Simulation summary

- Mg6AgGa5 in Cmmm: r2SCAN meta-GGA g(EF) 0.31 per eV per atom
- triclinic CsTl2NpI8 in P-1, triclinic: r2SCAN+U g(EF) 0.051 per eV per atom
- monoclinic Bi3TcO7 in P21, monoclinic: r2SCAN meta-GGA g(EF) 0.21 per eV per atom
- monoclinic Ba2Pd2Ga3 in C2/m, monoclinic: r2SCAN meta-GGA g(EF) 0.50 per eV per atom
- orthorhombic ZrRh in Pnma, orthorhombic: r2SCAN meta-GGA g(EF) 0.41 per eV per atom
- monoclinic GeIrTe4 in C2/m, monoclinic: r2SCAN+rVV10 g(EF) 0.45 per eV per atom
- ZrTiNi2 in P21/m: r2SCAN meta-GGA g(EF) 0.61 per eV per atom
- trigonal Ba3LaSn2O9 in P-3m1, trigonal: r2SCAN meta-GGA g(EF) 0.51 per eV per atom
- CeRhGe in Pnma: r2SCAN meta-GGA g(EF) 0.45 per eV per atom
- AgCu2GaTe4 in I-42m: r2SCAN+rVV10 g(EF) 0.61 per eV per atom
- NdRh2B2C in I4/mmm: r2SCAN meta-GGA g(EF) 0.32 per eV per atom
- NbGe in P212121: r2SCAN meta-GGA g(EF) 0.32 per eV per atom
- monoclinic Bi2MgCoO6 in P21/c, monoclinic: r2SCAN+U g(EF) 0.33 per eV per atom
- tetragonal CaPtGeSi2 in I4mm, tetragonal: r2SCAN meta-GGA g(EF) 0.27 per eV per atom
- monoclinic BaPd2In2 in C2/m, monoclinic: r2SCAN meta-GGA g(EF) 0.49 per eV per atom
- orthorhombic hafnium digermanide (HfGe2) in Fddd, orthorhombic: r2SCAN meta-GGA g(EF) 0.32 per eV per atom
- monoclinic La3NiAg in C2/m, monoclinic: r2SCAN meta-GGA g(EF) 0.99 per eV per atom
- hexagonal dichromium phosphide (Cr2P) in P-62m, hexagonal: r2SCAN meta-GGA g(EF) 0.58 per eV per atom
- La2RhAg in R-3m: r2SCAN meta-GGA g(EF) 0.38 per eV per atom
- Heusler Au2MnAl: r2SCAN meta-GGA g(EF) 0.36 per eV per atom
- tetragonal ordered SrMg0.5Zn1.5Al2 in P-4m2, tetragonal: r2SCAN meta-GGA g(EF) 0.42 per eV per atom
- tetragonal CaNiRhGe2 in I-4m2, tetragonal: r2SCAN meta-GGA g(EF) 0.55 per eV per atom
- tetragonal Hf2AgAu3 in P4mm, tetragonal: r2SCAN meta-GGA g(EF) 0.29 per eV per atom
- orthorhombic Sc6Ni18Si11 in Immm, orthorhombic: r2SCAN meta-GGA g(EF) 0.39 per eV per atom